With optB86b-vdW, we obtain for Ti5MoSi2 [P-4m2] (remark: doubtful: it includes the strain energy of another functional's geometry) a formation energy of -0.47 eV per atom.